Relaxed structures from a DFT study of interstitial Cu at the Al core of the 30° Shockley partial in AlAs (F-43m)

They can include metastable forms and reference structures, such as a clean host or a free molecule. Learned potentials proposed many of the starting structures, and made any amorphous part.

The defect in the dipole's cell (Al288As288Cu, net moment 1 μB), relaxed in r2SCAN:
577
Lattice="21.4726 -19.6914 0.9582 20.3661 19.6914 -0.876 0 0 16.0645" pbc="T T T"
As 12.511 9.431 -0.387
Al 14.851 10.232 -0.257
Al 28.772 10.247 -0.31
As 17.215 6.143 -0.209
As 24.184 6.136 -0.176
Al 19.538 6.954 -0.175
Al 26.494 6.955 -0.229
As 19.517 9.412 -0.186
As 26.468 9.408 -0.232
Al 21.837 10.23 -0.18
As 14.879 12.697 -0.23
Al 24.161 13.512 -0.171
Al 24.245 3.681 -0.119
As 21.844 12.688 -0.141
Al 17.217 13.509 -0.15
As 17.29 15.968 -0.051
As 24.196 15.969 -0.092
Al 15.184 0.406 0.032
Al 19.624 16.806 -0.032
As 12.928 -0.438 0.09
Al 26.896 -2.87 0.225
Al 12.977 -2.896 0.27
As 29.342 -6.95 0.38
As 31.707 -3.601 0.397
Al 10.74 -6.258 0.47
Al 31.67 -6.086 0.476
As 10.738 -3.848 0.477
As 8.405 -7.006 0.6
Al 6.138 -2.874 0.727
Al 34.065 -2.814 0.841
As 6.215 -0.409 0.885
Al 3.963 0.431 0.961
As 41.293 -0.423 1.077
Al 39.004 0.414 1.148
As 34.223 -0.371 1.227
As 4.243 2.884 1.212
Al 6.606 3.675 1.28
As 6.658 6.144 1.374
Al 34.552 3.756 1.485
As 34.589 6.201 1.516
Al 9.003 6.93 1.547
As 32.243 3.021 1.636
Al 11.347 10.263 1.605
As 11.429 2.812 1.661
As 13.702 6.139 1.7
Al 29.957 7.005 1.657
As 29.941 9.448 1.676
Al 13.746 3.673 1.776
Al 27.712 3.694 1.832
As 20.704 6.135 1.84
As 27.662 6.149 1.77
Al 16.032 6.953 1.785
Al 23.02 6.952 1.832
As 16.022 9.416 1.763
As 22.993 9.407 1.824
Al 18.351 10.229 1.82
Al 25.308 10.225 1.785
As 25.302 12.676 1.821
As 30.086 -0.428 1.914
As 18.45 2.863 1.886
As 25.413 2.862 1.891
Al 20.765 3.679 1.899
As 18.37 12.689 1.859
Al 20.695 13.511 1.877
Al 23.076 16.808 1.941
As 9.537 -0.599 2.001
As 23.238 -0.423 2.034
Al 18.59 0.409 2.041
Al 25.534 0.408 2.009
As 20.753 15.97 1.968
As 16.292 -0.414 2.085
Al 11.712 0.378 2.057
As 18.767 -16.814 2.215
Al 21.084 -15.985 2.175
As 21.148 -13.525 2.25
Al 21.134 -6.149 2.247
As 21.073 -3.692 2.174
Al 16.42 -2.87 2.201
Al 23.385 -2.876 2.178
Al 16.532 -12.686 2.311
Al 23.473 -12.707 2.257
As 16.532 -10.233 2.332
As 23.492 -10.245 2.282
Al 18.845 -9.42 2.285
Al 25.82 -9.434 2.325
As 18.82 -6.964 2.265
As 25.81 -6.971 2.293
Al 14.174 -6.155 2.345
As 14.124 -3.699 2.291
As 28.093 -3.69 2.269
Al 30.414 -2.834 2.316
Al 32.221 0.671 2.294
Al 28.136 -6.151 2.364
As 30.497 -10.278 2.463
Al 11.895 -9.445 2.462
As 11.877 -7.001 2.49
As 32.843 -6.946 2.51
Al 9.557 -2.962 2.454
Al 7.246 -6.199 2.624
Al 35.188 -6.16 2.728
As 7.256 -3.758 2.693
As 35.249 -3.699 2.825
Al 37.606 -2.885 2.919
Al 7.521 0.399 2.862
As 2.858 -0.419 2.976
Al 0.571 0.419 3.038
As 37.824 -0.43 3.122
Al 35.526 0.374 3.221
As 7.802 2.836 3.29
As 35.669 2.854 3.449
Al 33.435 7 3.542
Al 10.175 3.584 3.599
As 10.179 6.075 3.587
As 12.514 9.416 3.635
Al 31.142 3.826 3.679
As 31.105 6.255 3.665
Al 12.507 6.936 3.687
Al 28.785 10.239 3.705
As 14.939 2.855 3.823
As 28.885 2.863 3.821
As 17.208 6.135 3.808
As 24.189 6.139 3.837
Al 19.533 6.95 3.842
Al 26.498 6.967 3.781
As 19.515 9.409 3.83
As 26.472 9.418 3.782
Al 14.848 10.231 3.761
Al 21.837 10.228 3.836
As 14.872 12.699 3.79
Al 24.167 13.511 3.845
Al 28.98 0.388 3.947
As 21.94 2.86 3.914
Al 17.265 3.675 3.876
Al 24.244 3.684 3.89
As 21.848 12.687 3.874
Al 17.208 13.51 3.869
As 24.215 15.972 3.926
As 19.78 -0.419 4.043
As 26.681 -0.421 4.037
Al 22.072 0.405 4.025
As 17.266 15.97 3.968
Al 19.6 16.805 3.985
Al 15.088 0.403 4.073
As 22.228 -16.81 4.177
Al 17.608 -15.993 4.235
Al 24.561 -15.984 4.183
As 17.599 -3.697 4.203
As 24.567 -3.698 4.207
Al 19.901 -2.874 4.171
Al 26.884 -2.869 4.238
As 12.772 -0.43 4.172
As 17.672 -13.529 4.302
As 24.631 -13.522 4.268
Al 19.988 -12.706 4.264
Al 26.966 -12.712 4.33
As 20.002 -10.245 4.29
As 26.996 -10.243 4.345
Al 22.322 -9.428 4.286
As 15.351 -6.974 4.335
As 22.304 -6.968 4.263
Al 17.657 -6.151 4.273
Al 24.626 -6.157 4.286
Al 12.954 -2.882 4.298
As 13.07 -10.253 4.44
Al 15.375 -9.425 4.35
Al 29.331 -9.429 4.447
As 29.344 -6.948 4.393
As 31.708 -3.588 4.381
Al 10.702 -6.164 4.499
Al 31.673 -6.081 4.481
As 10.659 -3.696 4.518
As 8.402 -7.004 4.616
Al 6.172 -2.897 4.738
Al 34.089 -2.852 4.833
As 6.372 -0.431 4.882
Al 32.288 0.67 4.881
Al 4.066 0.417 4.973
As 41.223 -0.422 5.098
Al 38.931 0.413 5.169
As 4.26 2.876 5.225
As 34.419 -0.445 5.26
Al 6.611 3.682 5.285
As 6.66 6.148 5.385
Al 34.572 3.755 5.477
As 34.596 6.199 5.53
Al 9.004 6.932 5.559
Al 11.346 10.263 5.617
As 11.39 2.784 5.696
As 32.282 2.993 5.658
As 13.691 6.12 5.724
Al 29.956 7.003 5.697
As 29.942 9.445 5.705
Al 13.731 3.649 5.801
Al 27.701 3.704 5.802
As 27.656 6.156 5.782
Al 16.025 6.943 5.801
Al 23.022 6.95 5.846
As 16.018 9.407 5.778
As 22.993 9.405 5.84
Al 18.348 10.223 5.835
Al 25.308 10.217 5.802
As 25.298 12.669 5.841
As 30.274 -0.367 5.937
As 18.459 2.863 5.899
As 25.406 2.863 5.901
Al 20.772 3.679 5.913
As 20.707 6.135 5.855
As 18.369 12.684 5.871
Al 20.693 13.508 5.889
Al 23.067 16.809 5.947
As 16.334 -0.423 6.049
Al 18.621 0.409 6.033
Al 25.5 0.408 6.013
As 20.747 15.969 5.973
As 23.214 -0.426 6.053
As 18.748 -16.816 6.23
Al 21.07 -15.984 6.192
As 21.066 -3.696 6.193
Al 16.437 -2.879 6.205
Al 23.376 -2.879 6.19
Al 11.649 0.374 6.236
As 21.141 -13.524 6.266
Al 16.536 -12.687 6.324
Al 23.466 -12.702 6.274
As 23.491 -10.24 6.298
Al 18.846 -9.421 6.303
Al 25.82 -9.428 6.342
As 18.819 -6.966 6.284
As 25.815 -6.962 6.308
Al 14.187 -6.175 6.348
Al 21.132 -6.152 6.264
As 14.146 -3.721 6.279
As 28.114 -3.67 6.274
Al 30.439 -2.8 6.305
As 16.533 -10.234 6.351
Al 28.144 -6.138 6.372
As 30.497 -10.277 6.477
Al 11.9 -9.466 6.454
As 11.892 -7.027 6.451
As 32.839 -6.946 6.52
Al 7.243 -6.218 6.646
Al 9.545 -3.019 6.629
As 7.236 -3.775 6.733
Al 35.184 -6.162 6.752
As 35.231 -3.7 6.86
Al 37.587 -2.88 6.943
As 2.852 -0.415 6.945
Al 0.566 0.422 7.016
Al 7.36 0.432 6.986
As 9.538 -0.612 7.25
As 37.775 -0.421 7.176
Al 35.484 0.439 7.287
As 7.778 2.857 7.314
As 35.665 2.893 7.475
Al 10.166 3.602 7.631
As 10.172 6.088 7.605
Al 33.431 6.992 7.557
Al 31.135 3.725 7.686
As 31.12 6.179 7.682
Al 12.505 6.943 7.706
As 12.511 9.425 7.653
Al 28.773 10.235 7.722
Al 28.945 0.48 7.795
As 14.963 2.858 7.836
As 28.842 2.911 7.823
As 17.215 6.142 7.823
Al 26.494 6.951 7.802
As 19.515 9.411 7.846
As 26.467 9.404 7.801
Al 14.851 10.229 7.777
As 14.879 12.694 7.805
As 21.942 2.857 7.934
Al 17.28 3.686 7.887
Al 24.247 3.68 7.907
As 24.184 6.134 7.856
Al 19.538 6.953 7.857
Al 21.836 10.226 7.852
As 21.839 12.684 7.891
Al 17.215 13.508 7.882
Al 24.155 13.502 7.861
As 24.177 15.959 7.941
As 26.688 -0.417 8.015
As 17.279 15.968 7.973
Al 19.613 16.806 7.998
As 12.989 -0.465 8.128
As 19.766 -0.418 8.07
Al 15.232 0.413 8.057
Al 22.065 0.402 8.053
As 22.228 -16.809 8.185
Al 24.562 -15.983 8.193
As 17.593 -3.695 8.225
As 24.563 -3.695 8.217
Al 19.898 -2.873 8.191
Al 26.877 -2.868 8.229
Al 17.613 -15.985 8.258
As 17.672 -13.524 8.321
As 24.629 -13.521 8.278
Al 19.988 -12.703 8.283
Al 26.966 -12.718 8.346
As 20.003 -10.243 8.308
Al 22.323 -9.427 8.304
As 22.304 -6.968 8.279
Al 17.652 -6.152 8.292
Al 24.625 -6.155 8.299
Al 13.016 -2.928 8.303
As 26.994 -10.248 8.361
Al 15.367 -9.431 8.369
As 15.343 -6.977 8.357
As 29.338 -6.952 8.406
As 31.703 -3.603 8.378
As 13.055 -10.251 8.46
Al 29.328 -9.433 8.46
Al 10.75 -6.311 8.498
Al 31.667 -6.092 8.489
As 10.781 -3.901 8.502
As 8.406 -7.018 8.632
Al 6.114 -2.9 8.756
Al 34.064 -2.832 8.865
As 6.155 -0.429 8.916
Al 3.916 0.443 9.004
As 41.27 -0.423 9.105
Al 38.983 0.415 9.164
As 4.239 2.889 9.246
As 34.25 -0.389 9.252
Al 6.604 3.681 9.319
As 6.656 6.148 9.41
Al 34.551 3.734 9.517
As 34.581 6.182 9.549
Al 9.002 6.936 9.582
Al 11.345 10.271 9.638
As 11.44 2.819 9.689
As 32.242 2.955 9.712
As 13.706 6.142 9.736
Al 29.954 7.005 9.689
As 29.941 9.446 9.712
As 9.601 -0.62 9.8
Al 13.762 3.678 9.81
As 27.66 6.144 9.804
Al 16.037 6.955 9.818
As 16.023 9.417 9.797
Al 25.31 10.224 9.817
As 29.98 -0.413 9.852
As 18.457 2.863 9.917
As 25.409 2.86 9.923
Al 20.77 3.68 9.93
Al 27.704 3.689 9.859
As 20.707 6.136 9.872
Al 23.022 6.953 9.864
As 22.995 9.408 9.856
Al 18.352 10.23 9.853
As 18.369 12.69 9.891
As 25.305 12.677 9.852
Al 20.693 13.511 9.91
Al 25.546 0.408 10.032
As 20.743 15.97 9.997
Al 23.064 16.806 9.975
As 16.321 -0.418 10.11
As 23.248 -0.422 10.068
Al 11.795 0.398 10.061
Al 18.612 0.41 10.072
As 18.763 -16.815 10.242
Al 21.08 -15.983 10.207
As 21.074 -3.693 10.21
Al 16.439 -2.875 10.233
Al 23.387 -2.876 10.212
Al 30.332 -2.864 10.227
As 21.144 -13.524 10.282
Al 16.527 -12.696 10.343
Al 23.468 -12.707 10.291
As 23.488 -10.246 10.315
Al 18.843 -9.424 10.319
As 18.82 -6.967 10.3
As 25.798 -6.976 10.325
Al 21.134 -6.151 10.281
As 14.148 -3.716 10.325
As 28.041 -3.708 10.288
Al 32.214 0.566 10.257
As 16.529 -10.242 10.367
Al 25.815 -9.437 10.358
Al 14.186 -6.172 10.376
Al 28.123 -6.166 10.384
Al 9.577 -3.022 10.436
As 30.496 -10.27 10.495
Al 11.9 -9.465 10.494
As 11.891 -7.025 10.52
As 32.844 -6.928 10.533
Al 7.249 -6.202 10.654
As 7.261 -3.754 10.715
Al 35.196 -6.157 10.763
Al 7.507 0.4 10.809
As 35.25 -3.695 10.859
Al 37.61 -2.887 10.949
As 2.827 -0.421 11.009
Al 0.547 0.424 11.068
As 37.838 -0.432 11.155
Al 35.555 0.388 11.246
As 7.826 2.821 11.31
As 35.685 2.861 11.479
Al 10.197 3.594 11.638
As 10.183 6.083 11.615
Al 33.437 6.996 11.577
Al 31.126 3.832 11.703
As 31.104 6.256 11.696
Al 12.511 6.945 11.721
As 12.514 9.427 11.667
Al 28.781 10.247 11.735
Cu 31.18 -1.101 11.844
As 17.214 6.138 11.84
Al 26.497 6.964 11.815
As 26.472 9.417 11.815
Al 14.851 10.236 11.794
As 14.875 12.703 11.824
As 14.95 2.861 11.855
As 21.94 2.859 11.948
As 28.876 2.87 11.86
Al 17.274 3.679 11.907
Al 24.243 3.683 11.925
As 24.188 6.139 11.87
Al 19.537 6.952 11.874
As 19.518 9.412 11.862
Al 21.839 10.231 11.869
As 21.851 12.69 11.906
Al 17.212 13.513 11.903
Al 24.17 13.514 11.877
Al 28.951 0.408 11.995
As 17.269 15.973 12.002
As 24.221 15.975 11.951
Al 19.603 16.806 12.019
As 19.785 -0.418 12.083
As 26.675 -0.426 12.079
Al 15.111 0.409 12.083
Al 22.079 0.405 12.063
As 22.225 -16.807 12.208
Al 24.559 -15.98 12.22
As 17.602 -3.696 12.244
As 24.568 -3.697 12.244
Al 19.904 -2.873 12.209
As 12.805 -0.433 12.159
Al 17.621 -15.986 12.267
As 17.673 -13.525 12.337
As 24.631 -13.518 12.301
Al 19.989 -12.703 12.299
As 20.001 -10.242 12.325
Al 22.322 -9.427 12.321
As 22.303 -6.967 12.298
Al 17.657 -6.151 12.309
Al 24.626 -6.156 12.323
Al 12.963 -2.89 12.315
Al 26.885 -2.872 12.285
Al 26.968 -12.709 12.367
As 26.999 -10.237 12.378
Al 15.374 -9.427 12.386
As 15.352 -6.976 12.375
As 29.338 -6.93 12.423
As 31.729 -3.504 12.438
As 13.069 -10.257 12.48
Al 29.335 -9.421 12.481
Al 10.706 -6.169 12.511
Al 31.664 -6.072 12.492
As 10.669 -3.702 12.512
As 8.402 -6.996 12.647
Al 6.177 -2.887 12.769
Al 34.137 -2.83 12.885
As 6.389 -0.422 12.864
Al 4.076 0.415 12.977
As 41.225 -0.421 13.138
Al 32.366 0.651 13.055
Al 38.937 0.419 13.209
As 34.507 -0.423 13.319
As 4.267 2.874 13.252
Al 6.625 3.665 13.319
As 6.668 6.138 13.413
Al 34.589 3.754 13.51
As 34.596 6.198 13.567
Al 9.009 6.934 13.593
Al 11.344 10.282 13.644
As 11.415 2.809 13.716
As 32.283 3 13.663
Al 29.948 7.018 13.724
As 29.938 9.458 13.733
Al 13.742 3.665 13.833
As 13.7 6.134 13.753
As 27.655 6.151 13.816
Al 16.032 6.951 13.834
As 16.023 9.414 13.81
Al 25.309 10.223 13.835
As 18.458 2.864 13.933
As 25.4 2.862 13.937
Al 20.771 3.679 13.947
Al 27.695 3.696 13.855
As 20.708 6.136 13.888
Al 23.023 6.952 13.879
As 22.995 9.407 13.872
Al 18.353 10.228 13.867
As 18.374 12.689 13.904
As 25.303 12.675 13.872
Al 20.699 13.513 13.922
As 20.757 15.972 14.005
Al 23.081 16.812 13.979
As 16.314 -0.417 14.087
As 23.219 -0.426 14.093
As 30.276 -0.349 14.071
Al 18.608 0.409 14.068
Al 25.506 0.409 14.065
Al 21.074 -15.982 14.226
As 21.069 -3.694 14.232
Al 16.425 -2.873 14.237
Al 23.38 -2.879 14.233
Al 11.644 0.383 14.177
As 18.753 -16.811 14.264
As 21.144 -13.521 14.299
Al 23.469 -12.699 14.308
As 23.494 -10.237 14.331
Al 18.845 -9.419 14.338
As 18.818 -6.963 14.321
As 25.82 -6.959 14.343
Al 21.132 -6.15 14.301
As 14.13 -3.707 14.318
As 28.123 -3.663 14.316
Al 16.538 -12.686 14.36
As 16.532 -10.233 14.388
Al 25.823 -9.425 14.377
Al 14.179 -6.162 14.382
Al 28.147 -6.132 14.417
Al 30.448 -2.8 14.416
As 30.499 -10.271 14.509
Al 11.895 -9.448 14.488
As 11.88 -7.005 14.487
As 32.832 -6.912 14.545
Al 9.555 -2.968 14.609
Al 7.245 -6.198 14.68
Al 35.188 -6.15 14.784
As 7.249 -3.757 14.76
As 35.251 -3.689 14.909
Al 37.605 -2.876 14.986
As 9.592 -0.588 14.977
As 2.878 -0.413 14.967
Al 0.587 0.421 15.048
Al 7.431 0.414 14.981
As 37.805 -0.42 15.225
As 7.79 2.849 15.344
Al 35.525 0.45 15.373
As 35.675 2.905 15.515
As 10.177 6.084 15.634
Al 33.429 7.003 15.591
Al 10.173 3.593 15.66
Al 31.12 3.747 15.703
As 31.115 6.197 15.697
Al 12.504 6.948 15.733
As 14.958 2.859 15.87
As 28.844 2.892 15.863
Al 17.273 3.685 15.921
Al 28.954 0.453 16.004
As 21.938 2.858 15.968
As 19.752 -0.416 16.104
As 26.685 -0.422 16.067
Al 22.054 0.402 16.087
As 22.235 -16.809 16.217
Al 24.57 -15.986 16.224
Al 19.889 -2.871 16.225
Al 17.622 -15.979 16.294
As 24.634 -13.524 16.309
Al 19.993 -12.7 16.317
As 20.007 -10.241 16.34
Al 22.326 -9.425 16.337
As 22.309 -6.966 16.312
Al 24.63 -6.153 16.336
Al 17.645 -6.146 16.326
As 17.582 -3.689 16.259
As 24.576 -3.694 16.255
As 17.677 -13.52 16.355
Al 26.972 -12.722 16.375
As 26.998 -10.25 16.392
Al 15.364 -9.421 16.402
As 15.335 -6.966 16.391
As 13.051 -10.237 16.492
Al 29.331 -9.431 16.496
